Ge2O6Si in P4_2/mnm was studied in hybrid DFT (HSE06), where its calculated smallest direct gap equals 4.82 eV, its density ρ equals 5.68 g/cm3 and its formation energy ΔE_cp relative to the most competing phases equals 74 meV atom⁻¹.
Within hybrid DFT (HSE06), Al2V2O7 in C2/c is found to have a calculated smallest direct gap of 2.66 eV, a density ρ of 3.54 g/cm3 and a formation energy ΔE_cp relative to the most competing phases of 65 meV atom⁻¹.
Within hybrid DFT (HSE06), ClRhS in P3m1 is found to have a calculated smallest direct gap of 2.83 eV.
Within hybrid DFT (HSE06), Ba4Sr2Ir3Ta3O18 in P-3m1 is found to have a calculated smallest direct gap of 3.32 eV.
Pt4Sb4Zr3 in P-43m was studied in hybrid DFT (HSE06), where its calculated smallest direct gap equals 1.70 eV.
BaNiO8Se2 in R-3 was studied in r²SCAN+U, where its calculated smallest direct gap equals 4.25 eV.
Within hybrid DFT (HSE06), γ-triphosphorus pentanitride is found to have a calculated smallest direct gap of 4.82 eV.
CuK3Sb2 in P2_1 was studied in hybrid DFT (HSE06), where its calculated smallest direct gap equals 1.34 eV and its calculated E_g^SOC equals 1.28 eV.
Within r²SCAN+rVV10, AgCuF6S in P1 is found to have a calculated smallest direct gap of 0.66 eV.
Within DFT (r2SCAN), InWN3 in Pna21 is found to have a calculated smallest direct gap of 1.85 eV.
Within r²SCAN+rVV10, As3ScSe6 in Cm is found to have a calculated smallest direct gap of 0.97 eV.
Cl3RbSc in Pnma was studied in HSEsol, where its calculated smallest direct gap equals 1.47 eV, its calculated E_g^SOC equals 1.38 eV, its density ρ equals 2.97 g/cm3 and its formation energy ΔE_cp relative to the most competing phases equals 66 meV atom⁻¹.
Al2CaMnO6 in P2_1/c was studied in r²SCAN+U, where its calculated smallest direct gap equals 2.31 eV.
Within hybrid DFT (HSE06), ThSe2 in Pnma is found to have a calculated smallest direct gap of 1.23 eV.
I4N2O4Sc2Zr3 in P-3m1 was studied in hybrid DFT (HSE06), where its calculated smallest direct gap equals 2.81 eV and its calculated E_g^SOC equals 1.62 eV.
Within hybrid DFT (HSE06), CuZn2GaTe4 in I-42m is found to have a calculated smallest direct gap of 1.77 eV and a calculated E_g^SOC of 1.51 eV.
SrSiB2O6 in P212121 was studied in DFT (r2SCAN), where its calculated smallest direct gap equals 5.96 eV.
B46C13 in P1 was studied in hybrid DFT (HSE06), where its calculated smallest direct gap equals 3.71 eV.
Within hybrid DFT (HSE06), CuF7Hg in P-1 is found to have a calculated smallest direct gap of 1.76 eV.
Within DFT (r2SCAN), Al4As4CaS in P3m1 is found to have a calculated smallest direct gap of 1.78 eV.
Br4GePt in P-1 was studied in r²SCAN+rVV10, where its calculated smallest direct gap equals 1.86 eV.
Within r²SCAN+rVV10, BiGeS4 in P-3 is found to have a calculated smallest direct gap of 0.25 eV.
Within hybrid DFT (HSE06), BiPaS4 in Pmc2_1 is found to have a calculated smallest direct gap of 1.47 eV.
Mo2NaO15P3RhTl in P-1 was studied in r²SCAN+U, where its calculated smallest direct gap equals 1.12 eV.